Simulation summary

CdHg3Zn2Se6 (space group P3m1) by r2SCANh → computed band gap 0.63 eV